First-principles data

## hexagonal Ge₃Si (space group P6₃mc), -2.4% biaxial (0001) strain at constant perpendicular cell length
MACE-MPA-0 (machine-learned potential) results
softest optical mode frequency at q = 0 (negative if unstable): 57.26 cm^-1

## tetragonal GeGa₂Te₄ (space group I4̄m2)
DFT-PBEsol results
mass per unit volume: 6.469 g/cm3
average nearest-neighbor distance: 2.793 Å
length of lattice vector a: 5.738 Å
lattice constant c: 11.27 Å
mean Ga-site bond distance (CN = 6): 2.841 Å

## trigonal Zn₃SeTe₂ (space group P3̄m1)
DFT-PBEsol results
remark: doubtful: it includes the strain energy of another functional's geometry
formation energy from the elements: -0.22 eV atom⁻¹

## trigonal TaMoN (space group P3m1)
SevenNet-l3i5 (machine-learned potential) results
bulk modulus B_0: 272 GPa

## monoclinic HfSnSi₂O₈ (space group P2), +1% biaxial strain parallel to (010)
DFT-PBE results
conduction-band effective mass: 0.45 m₀

## rhombohedral Nb₂CN (space group R3̄m), uniaxial strain ε = +0.8% along [0001]
DFT-PBE results
average strain perpendicular to the loading direction: -0.203 %

## Ni4GeSi3 (space group Pm)
DFT-PBE results
formation energy from the elements: -0.45 eV atom⁻¹

## trigonal TiSi₂C₃ (space group P3m1)
HSEsol results
calculated direct gap E_g,dir: 1.972 eV